Computed values

| Crystal | Symmetry | System | Theory | Remark | Result |
|---|---|---|---|---|---|
| BeHgS2 | Pna21 | - | r2SCAN | - | V/N 19.3 Å³/atom |
| MgZn3SSe3(11-20) surface | P3m1, trigonal | film thickness 7.9 Å | HSE06 | - | calculated smallest valence-to-conduction band gap at the same k-point 3.401 eV |
| CaTa2O6 | C2/m, monoclinic | neutral vacant Ca site (Va_Ca), calculated in a cell of 36 atoms | HISS | - | calculated energy separation between the highest filled and lowest empty states 3.157 eV; net μ_spin per cell 2 Bohr magnetons; highest spin moment of any atom 0.658 Bohr magnetons |
| In2Al4P5As | P3m1, trigonal | neutral antisite As on the P sublattice (As_P) (site 4 of 5), vs. pure elements, 48 atoms/cell | r2SCAN+D3(BJ) | - | E_form 0.13 eV |
| BaZrO3 | I4/mcm, tetragonal | Bi substituting for Zr (Bi_Zr), 1 in every 8 substituted | WC | - | calculated energy separation between the highest filled and lowest empty states 0.000 eV |
| HfZrMoZn | F-43m, cubic | - | PET-OMAD-S (machine-learned potential) | - | lowest ω_opt(Γ) (< 0 if imaginary) 149.1 cm-1 |
| Sr2Au4InSn3 | P-4m2, tetragonal | Al substituting for In (Al_In), 1 in every 4 substituted | BEEF-vdW | - | mean density of states in a window of roughly ±0.4 eV centred on EF 0.401 states/eV per atom |
| Rh2ZnSn4 | R-3m, rhombohedral | Ga substituting for Zn (Ga_Zn), 1 in every 4 substituted | AM05 | doubtful: it includes the strain energy of another functional's geometry | substitutional energy -0.27 eV |
| ZnGeO3 ilmenite | - | P substituting for Ge (P_Ge), 1 in every 8 substituted | r2SCAN | - | substitutional energy 1.60 eV |
| Pb2HgO2Cl2 | C2/m, monoclinic | - | r2SCAN | - | incompressibility 31 GPa |
| Ca2Ni3O8 | C2/m, monoclinic | - | r2SCAN | - | V/N 11.0 Å³/atom |
| PtSe4 | P21/c | sheet, 2 layers | r2SCAN+D3(BJ) | - | avg. NN distance rNN 2.379 Å; thickness excluding van der Waals radii 10.44 Å; average interlayer spacing 6.624 Å |
| Zn2Ge2Sb3As | C2 | - | PBEsol | - | formation energy 0.00 eV per atom |
| Ba3Cu4P4 | P-3m1, trigonal | Zr substituting for Ba (Zr_Ba) (site 2 of 2), 1 in every 9 substituted | HSE06 | - | substitutional energy -0.78 eV |
| La3Ir4P4 | Immm, orthorhombic | Pt substituting for Ir (Pt_Ir) (4-fold site), 1 in every 12 substituted | SCAN+rVV10 | - | mean density of states in a window of roughly ±0.4 eV centred on EF 0.359 states/eV per atom |
| Ba6Mg2In | Fmmm, orthorhombic | - | PBEsol | - | mean density of states in a window of roughly ±0.2 eV centred on EF 1.034 states/eV per atom; Hill-averaged shear modulus GH 9.26 GPa; Hill-averaged Young's modulus 22.75 GPa; ν_VRH 0.228; polycrystalline longitudinal sound velocity 2.560 km/s; aggregate shear-wave velocity VS 1.520 km/s |